{"compound": "ordered W0.5Mo0.5P1.25As0.75", "space_group": "Cm", "system": "neutral Mo-on-W antisite (Mo_W) (next to 3 As and 4 P), 36-site supercell", "method": "r2SCAN+SOC", "DOS within ~0.4 eV of E_F [states/eV per atom]": 0.196}
{"compound": "A15 Mo3Sn", "system": "Y on the Mo site (Y_Mo), sublattice concentration 1/24", "method": "r2SCAN+D3(BJ)-ATM+SOC", "DOS within ~0.4 eV of E_F [states/eV per atom]": 0.538}
{"compound": "Mg4MnN8Ta3", "space_group": "R-3m", "system": "neutral Mg-on-Ta antisite (Mg_Ta), 32-site supercell", "method": "hybrid DFT (HSE06)", "DOS within ~0.4 eV of E_F [states/eV per atom]": 0.089, "near-E_F spin polarization [%]": 35.34, "net magnetic moment of the simulation cell (spin only) [Bohr magnetons]": 8.611, "maximum local spin moment [Bohr magnetons]": 4.229}
{"compound": "N6ScY2Zr3", "space_group": "C2/m", "system": "neutral N vacancy defect (Vac_N) (site 2 of 2), 36-site supercell", "method": "r2SCAN+D3(BJ)", "DOS within ~0.4 eV of E_F [states/eV per atom]": 0.237}
{"compound": "Fe4HfTa", "space_group": "F-43m", "system": "Nb on the Ta site (Nb_Ta), doped with 12.5% niobium", "method": "MS-PBEl", "DOS within ~0.4 eV of E_F [states/eV per atom]": 0.756, "near-E_F spin polarization [%]": -21.62, "net magnetic moment of the simulation cell (spin only) [Bohr magnetons]": 52.55, "maximum local spin moment [Bohr magnetons]": 1.985}
{"compound": "Al4IrNi2Rh", "space_group": "P4/mmm", "method": "DFT (r2SCAN)", "DOS within ~0.4 eV of E_F [states/eV per atom]": 0.388}
{"compound": "BiHfNi", "space_group": "Pmma", "method": "HSE06+D3(BJ)", "remark": "doubtful: the average over energy may be far from the value at the Fermi level itself, and can even change the other way", "DOS within ~0.4 eV of E_F [states/eV per atom]": 0.450}
{"compound": "FeGeMn", "space_group": "Pmmn", "system": "Al on the Fe site (Al_Fe), sublattice concentration 1/8", "method": "DFT (PBEsol)", "DOS within ~0.4 eV of E_F [states/eV per atom]": 0.622, "near-E_F spin polarization [%]": -39.17, "net magnetic moment of the simulation cell (spin only) [Bohr magnetons]": 34.15, "maximum local spin moment [Bohr magnetons]": 2.643}
{"compound": "Al3Ga2N3P2", "space_group": "R3m", "system": "In on the Al site (In_Al) (next to 1 N), sublattice concentration 1/12", "method": "hybrid DFT (HSE06)", "DOS within ~0.4 eV of E_F [states/eV per atom]": 0.046}
{"compound": "ordered Ge1.25Si1.75C", "space_group": "P1", "system": "neutral Ge vacancy defect (Vac_Ge) (site 4 of 5), 32-site supercell", "method": "DFT (PBEsol)", "DOS within ~0.4 eV of E_F [states/eV per atom]": 0.177}
{"compound": "Al4LaPd2Ru", "space_group": "R-3m", "system": "neutral N interstitial (N_i), 32-site supercell", "method": "MS0", "DOS within ~0.4 eV of E_F [states/eV per atom]": 0.353}
{"compound": "MoVSe2Te2", "space_group": "Pm", "method": "DFT-LDA", "DOS within ~0.4 eV of E_F [states/eV per atom]": 0.676, "maximum local spin moment [Bohr magnetons]": 0.012}